First-principles data

magnesium zinc sulfide (MgZn5S6) (#21) (-2% uniaxial strain along [001]) was studied in r2SCAN, where its onset of the high-absorption region (α ≥ 10/μm) equals 4.279 eV, its reflectivity R(λ = 589 nm) equals 17.21 %, its real refractive index (589 nm) equals 2.418, its extinction coefficient κ (λ = 589 nm) equals 0.000, its real refractive index (193 nm) equals 3.060 and its extinction coefficient κ (λ = 193 nm) equals 2.115.
gallium hydride (Ga5H9) (#107) was studied in TASK, where its onset of the high-absorption region (α ≥ 10/μm) equals 3.840 eV, its reflectivity R(λ = 589 nm) equals 9.719 %, its real refractive index (589 nm) equals 1.906, its extinction coefficient κ (λ = 589 nm) equals 0.000, its real refractive index (193 nm) equals 1.773 and its extinction coefficient κ (λ = 193 nm) equals 1.001.
Within mBJ, SnGe3Se3Te (Amm2) (-1% biaxial strain in the (100) plane) is found to have an onset of the high-absorption region (α ≥ 10/μm) of 1.003 eV, a reflectivity R(λ = 589 nm) of 65.51 %, a real refractive index (589 nm) of 5.150, an extinction coefficient κ (λ = 589 nm) of 4.681, a real refractive index (193 nm) of 1.296 and an extinction coefficient κ (λ = 193 nm) of 1.857.
AgKC2N2 (#166) was studied in RS-DDH, where its onset of the high-absorption region (α ≥ 10/μm) equals 6.593 eV, its reflectivity R(λ = 589 nm) equals 4.281 %, its real refractive index (589 nm) equals 1.522, its extinction coefficient κ (λ = 589 nm) equals 0.000, its real refractive index (193 nm) equals 1.938 and its extinction coefficient κ (λ = 193 nm) equals 0.006. In experiments on AgKC2N2 (P-31c), the refractive index is 1.63 (at 589 nm, along c, 298 K).
Within HSE06, orthorhombic Cu2BaSe2 (+3% biaxial strain in the (001) plane, other dimensions held) is found to have an onset of the high-absorption region (α ≥ 10/μm) of 2.790 eV, a reflectivity R(λ = 589 nm) of 24.93 %, a real refractive index (589 nm) of 2.976, an extinction coefficient κ (λ = 589 nm) of 0.222, a real refractive index (193 nm) of 2.119 and an extinction coefficient κ (λ = 193 nm) of 1.392.
NaHS (P4/nmm) was studied in r²SCAN+D3(BJ), where its onset of the high-absorption region (α ≥ 10/μm) equals 5.505 eV, its reflectivity R(λ = 589 nm) equals 8.530 %, its real refractive index (589 nm) equals 1.825, its extinction coefficient κ (λ = 589 nm) equals 0.000, its real refractive index (193 nm) equals 2.265 and its extinction coefficient κ (λ = 193 nm) equals 0.733.
Within HSE06, Al2SbP (I-42d) (at 1 GPa) is found to have an onset of the high-absorption region (α ≥ 10/μm) of 3.041 eV, a reflectivity R(λ = 589 nm) of 27.29 %, a real refractive index (589 nm) of 3.186, an extinction coefficient κ (λ = 589 nm) of 0.076, a real refractive index (193 nm) of 1.482 and an extinction coefficient κ (λ = 193 nm) of 2.767.
BaCaMo2O8 (I-4) was studied in r²SCAN50, where its onset of the high-absorption region (α ≥ 10/μm) equals 8.655 eV, its reflectivity R(λ = 589 nm) equals 8.261 %, its real refractive index (589 nm) equals 1.807, its extinction coefficient κ (λ = 589 nm) equals 0.000, its real refractive index (193 nm) equals 2.019 and its extinction coefficient κ (λ = 193 nm) equals 0.000.
Within evGW0@r²SCAN, lanthanum aluminum selenide (LaAlSe2) (#8) (at 1.5 GPa) is found to have an onset of the high-absorption region (α ≥ 10/μm) of 2.535 eV, a reflectivity R(λ = 589 nm) of 32.13 %, a real refractive index (589 nm) of 3.616, an extinction coefficient κ (λ = 589 nm) of 0.071, a real refractive index (193 nm) of 2.699 and an extinction coefficient κ (λ = 193 nm) of 2.079.
Within HSE06+D3, SiCl3 (#148) (at 0.5 GPa) is found to have an onset of the high-absorption region (α ≥ 10/μm) of 6.514 eV, a reflectivity R(λ = 589 nm) of 6.453 %, a real refractive index (589 nm) of 1.681, an extinction coefficient κ (λ = 589 nm) of 0.000, a real refractive index (193 nm) of 2.241 and an extinction coefficient κ (λ = 193 nm) of 0.037.
Within PBEsol, K3Ag3SbAs (R3m) (at 1.5 GPa) is found to have an onset of the high-absorption region (α ≥ 10/μm) of 1.572 eV, a reflectivity R(λ = 589 nm) of 47.13 %, a real refractive index (589 nm) of 4.364, an extinction coefficient κ (λ = 589 nm) of 2.061, a real refractive index (193 nm) of 1.175 and an extinction coefficient κ (λ = 193 nm) of 1.218.
Within mBJ, AlKSiO4 (#82) (-1% biaxial strain in the (001) plane) is found to have an onset of the high-absorption region (α ≥ 10/μm) of 9.520 eV, a reflectivity R(λ = 589 nm) of 2.938 %, a real refractive index (589 nm) of 1.414, an extinction coefficient κ (λ = 589 nm) of 0.000, a real refractive index (193 nm) of 1.488 and an extinction coefficient κ (λ = 193 nm) of 0.000. In experiments on unstrained AlKSiO4 (kalsilite, P63), the refractive index is 1.54 (at 589 nm, single listed value).
Within mTASK, alpha-Li3N is found to have an onset of the high-absorption region (α ≥ 10/μm) of 2.787 eV, a reflectivity R(λ = 589 nm) of 15.10 %, a real refractive index (589 nm) of 2.271, an extinction coefficient κ (λ = 589 nm) of 0.000, a real refractive index (193 nm) of 0.763 and an extinction coefficient κ (λ = 193 nm) of 0.787. As measured, it has a refractive index of 2.12 (at 589 nm, only one index listed).
cadmium tin oxide (CdSnO3) (#167) (-1% biaxial strain in the (0001) plane) was studied in HSE06, where its onset of the high-absorption region (α ≥ 10/μm) equals 4.034 eV, its reflectivity R(λ = 589 nm) equals 11.45 %, its real refractive index (589 nm) equals 2.023, its extinction coefficient κ (λ = 589 nm) equals 0.000, its real refractive index (193 nm) equals 2.186 and its extinction coefficient κ (λ = 193 nm) equals 0.429.
radium platinum chloride (RaPtCl6) (#166) (+1.5% biaxial strain in the (0001) plane) was studied in r2SCAN, where its onset of the high-absorption region (α ≥ 10/μm) equals 2.630 eV, its reflectivity R(λ = 589 nm) equals 17.99 %, its real refractive index (589 nm) equals 2.472, its extinction coefficient κ (λ = 589 nm) equals 0.045, its real refractive index (193 nm) equals 1.387 and its extinction coefficient κ (λ = 193 nm) equals 0.152.
CsK2TlCl4 (P2/m) (+0.5% biaxial strain in the (010) plane) was studied in HSE06, where its onset of the high-absorption region (α ≥ 10/μm) equals 5.320 eV, its reflectivity R(λ = 589 nm) equals 6.768 %, its real refractive index (589 nm) equals 1.703, its extinction coefficient κ (λ = 589 nm) equals 0.000, its real refractive index (193 nm) equals 2.025 and its extinction coefficient κ (λ = 193 nm) equals 0.870.
Within SCAN+rVV10, cesium rubidium potassium chloride (CsRbK2Cl4) (#10) is found to have an onset of the high-absorption region (α ≥ 10/μm) of 6.389 eV, a reflectivity R(λ = 589 nm) of 5.482 %, a real refractive index (589 nm) of 1.611, an extinction coefficient κ (λ = 589 nm) of 0.000, a real refractive index (193 nm) of 2.012 and an extinction coefficient κ (λ = 193 nm) of 0.163.
Within PBEsol, AgRbSiCl6 (#149) is found to have an onset of the high-absorption region (α ≥ 10/μm) of 4.885 eV, a reflectivity R(λ = 589 nm) of 8.961 %, a real refractive index (589 nm) of 1.855, an extinction coefficient κ (λ = 589 nm) of 0.000, a real refractive index (193 nm) of 2.334 and an extinction coefficient κ (λ = 193 nm) of 0.346.
Ag2HgSiS4 (Pmn21) (-1.5% biaxial strain in the (001) plane) was studied in HSE06, where its onset of the high-absorption region (α ≥ 10/μm) equals 3.286 eV, its reflectivity R(λ = 589 nm) equals 19.60 %, its real refractive index (589 nm) equals 2.588, its extinction coefficient κ (λ = 589 nm) equals 0.044, its real refractive index (193 nm) equals 2.425 and its extinction coefficient κ (λ = 193 nm) equals 1.221.
Within SOGGA11-X, yttrium scandium gallium nitride (Y6ScGaN8) (#10) is found to have an onset of the high-absorption region (α ≥ 10/μm) of 3.700 eV, a reflectivity R(λ = 589 nm) of 19.98 %, a real refractive index (589 nm) of 2.617, an extinction coefficient κ (λ = 589 nm) of 0.000, a real refractive index (193 nm) of 2.548 and an extinction coefficient κ (λ = 193 nm) of 1.172.
Within HSE06, PtHfS3Te (#156) (+4.5% uniaxial strain along [0001], other dimensions held) is found to have an onset of the high-absorption region (α ≥ 10/μm) of 1.764 eV, a reflectivity R(λ = 589 nm) of 39.83 %, a real refractive index (589 nm) of 3.610, an extinction coefficient κ (λ = 589 nm) of 1.657, a real refractive index (193 nm) of 2.443 and an extinction coefficient κ (λ = 193 nm) of 1.905.
HfCa2GeO6 (#87) was studied in MS2, where its onset of the high-absorption region (α ≥ 10/μm) equals 5.808 eV, its reflectivity R(λ = 589 nm) equals 12.00 %, its real refractive index (589 nm) equals 2.060, its extinction coefficient κ (λ = 589 nm) equals 0.000, its real refractive index (193 nm) equals 2.886 and its extinction coefficient κ (λ = 193 nm) equals 1.155.
Within rVV10, C5H3IN2O2 (#1) (at 4 GPa) is found to have an onset of the high-absorption region (α ≥ 10/μm) of 1.277 eV, a reflectivity R(λ = 589 nm) of 21.85 %, a real refractive index (589 nm) of 2.207, an extinction coefficient κ (λ = 589 nm) of 1.006, a real refractive index (193 nm) of 1.789 and an extinction coefficient κ (λ = 193 nm) of 0.918.
Al2Ba4Ge2AsP (#6) was studied in PBEsol, where its onset of the high-absorption region (α ≥ 10/μm) equals 0.767 eV and its extinction coefficient κ (λ = 193 nm) equals 1.849.